formula	space group	case	functional	result
Pb6CdZnSe8	P2/m, #10	+1.5% biaxial strain in the (001) plane	GFN1-xTB (tight binding)	volume 26 Å³ per atom
Ga4PAs2Sb	Amm2, #38	-2% uniaxial strain along [010]	GFN1-xTB (tight binding)	strain energy 2.601 meV/atom; uniaxial stress (+ tensile, − compressive) -1.703 GPa
NaV2S4	P2/m, #10	-	MACE-MPA-0 (machine-learned potential)	VRH shear modulus G 19.19 GPa; Hill Young's modulus EH 48.75 GPa; Poisson's ratio from the Hill-averaged bulk and shear moduli 0.270; polycrystalline longitudinal sound velocity 4.402 km/s; transverse elastic wave velocity in the polycrystal 2.471 km/s; elastic Debye temperature θD 306.2 K
In2WO6	P4_2/mnm, #136	-2% biaxial strain in the (001) plane	GGA-PBE	lowest optical phonon frequency at Γ (imaginary shown as negative) 61.89 1/cm